formula & space group & functional & result \\
\hline
GaSeBr & Pmn2$_{1}$ & r²SCAN+rVV10 & hole mass (along a) 0.50 m_e; hole mass (along c) 2.0 m_e \\
Rh$_{2}$PdRb$_{2}$S$_{4}$ & Fmmm & DFT-r2SCAN & hole mass (along a) 1.3 m_e; hole mass (along b) 1.9 m_e \\
Ru$_{4}$BiY$_{3}$O$_{14}$ & R$\bar{3}$m & DFT-r2SCAN & hole mass (in the ab plane) 4.6 m_e; hole mass (along c) 3.5 m_e \\
ZnTeO$_{4}$ & Pbcn & DFT-r2SCAN & hole mass (along b) 0.81 m_e; hole mass (along a) 2.0 m_e; hole mass (along c) 9.7 m_e \\
C$_{24}$H$_{16}$Mo$_{3}$N$_{4}$O$_{9}$ & C2 & r²SCAN+rVV10 & hole mass (at 15° from the normal to the ab plane) 2.2 m_e; hole mass (along b) 7.9 m_e; hole mass (at 15° from a) 47 m_e \\
Pr2O2S & P-3m1 & DFT-r2SCAN & hole mass (in the ab plane) 1.1 m_e; hole mass (along c) 3.2 m_e \\
MoNdO$_{4}$Cl & Pbam & DFT-r2SCAN & hole mass (along a) 0.66 m_e \\
In2Se5 & C2/c & r²SCAN+rVV10 & hole mass (along b) 1.0 m_e; hole mass (along a) 1.5 m_e \\
NaLa(SeO4)2 & P-1 & DFT-r2SCAN & hole mass (at 19° from [11−1]) 3.2 m_e; hole mass (at 16° from [011]) 4.8 m_e; hole mass (at 24° from [1−10]) 23 m_e \\
SrCu2(BO3)2 & I-42m & DFT-r2SCAN & hole mass (in the ab plane) 19 m_e \\
AcPr$_{2}$Tl$_{3}$S$_{6}$ & C2/m & r²SCAN+rVV10 & hole mass (normal to the ab plane) 0.26 m_e; hole mass (along a) 0.51 m_e; hole mass (along b) 0.51 m_e \\
Ni$_{3}$Mg$_{2}$O$_{8}$ & P6$_{3}$mc & r²SCAN+U & hole mass (in the ab plane) 3.2 m_e; hole mass (along c) 5.6 m_e \\
CaLaFeSnO6 & Pc & r²SCAN+U & hole mass (at 13° from a) 2.8 m_e; hole mass (along b) 3.0 m_e; hole mass (at 13° from the normal to the ab plane) 3.5 m_e \\
CsPuHCl6 & P1 & r²SCAN+rVV10 & hole mass (at 20° from [10−1]) 6.3 m_e; hole mass (at 21° from a) 10 m_e \\
VBaF$_{7}$ & P2$_{1}$/m & DFT-r2SCAN & hole mass (along b) 5.7 m_e; hole mass (at 10° from [10−1]) 12 m_e; hole mass (at 24° from the normal to the bc plane) 18 m_e \\
Na2LaTmTe4 & P2/m & r²SCAN+rVV10 & hole mass (at 3° from a) 0.52 m_e; hole mass (along b) 0.64 m_e; hole mass (at 3° from the normal to the ab plane) 1.8 m_e \\
MnSiN2 & Pna21 & DFT-r2SCAN & hole mass (along c) 0.56 m_e; hole mass (along b) 2.5 m_e; hole mass (along a) 8.4 m_e \\
AgFeBrCl3 & P1 & r²SCAN+U+rVV10 & hole mass (at 3° from [1−10]) 2.9 m_e; hole mass (at 10° from [111]) 7.6 m_e; hole mass (at 9° from c) 14 m_e \\
GaInF$_{4}$ & C2/c & r²SCAN+rVV10 & hole mass (along b) 1.8 m_e; hole mass (at 20° from the normal to the ab plane) 1.9 m_e; hole mass (at 20° from a) 4.4 m_e \\
C22H32CuF2N4O6 & P-1 & r²SCAN+rVV10 & hole mass (at 2° from a) 37 m_e \\
LiCm$_{5}$S$_{8}$ & I$\bar{4}$ & DFT-r2SCAN & hole mass (in the ab plane) 0.41 m_e; hole mass (along c) 2.4 m_e \\
NaGeVSe$_{3}$ & P2$_{1}$/m & r²SCAN+rVV10 & hole mass (along b) 0.41 m_e; hole mass (at 4° from c) 0.57 m_e; hole mass (at 4° from the normal to the bc plane) 3.4 m_e \\
PaCdLiS$_{4}$ & Imma & DFT-r2SCAN & hole mass (along a) 0.71 m_e; hole mass (along c) 2.4 m_e; hole mass (along b) 4.0 m_e \\
Sr$_{5}$Ge$_{2}$Te$_{2}$ & Cmce & r²SCAN+rVV10 & hole mass (along c) 0.56 m_e; hole mass (along b) 0.59 m_e \\
KCu$_{3}$O$_{10}$As$_{2}$ & C2/m & DFT-r2SCAN & hole mass (along b) 1.6 m_e; hole mass (along [10−1]) 19 m_e; hole mass (at 13° from [101]) 43 m_e \\
K4Nb2OS10 & Pca21 & r²SCAN+rVV10 & hole mass (along b) 2.9 m_e; hole mass (along c) 7.8 m_e; hole mass (along a) 33 m_e \\
LaAlO3 & P-1 & DFT-r2SCAN & hole mass (at 8° from a) 4.4 m_e; hole mass (at 15° from [011]) 6.6 m_e; hole mass (at 12° from [01−1]) 29 m_e \\
BaPb3O4 & P-62c & DFT-r2SCAN & hole mass (in the ab plane) 1.1 m_e; hole mass (along c) 2.0 m_e \\
PuHgLi$_{2}$Cl$_{8}$ & P2/m & r²SCAN+rVV10 & hole mass (at 8° from [101]) 1.1 m_e; hole mass (at 7° from [10−1]) 8.4 m_e \\
Ba$_{4}$NaP$_{3}$O & I4/mcm & r²SCAN+rVV10 & hole mass (in the ab plane) 1.3 m_e; hole mass (along c) 6.9 m_e \\
RbSbTeO$_{6}$ & P312 & DFT-r2SCAN & hole mass (in the ab plane) 6.7 m_e; hole mass (along c) 29 m_e \\
BaNa$_{4}$Si$_{2}$Se$_{6}$ & C2 & r²SCAN+rVV10 & hole mass (at 8° from the normal to the ab plane) 1.2 m_e; hole mass (along b) 2.3 m_e; hole mass (at 8° from a) 6.0 m_e \\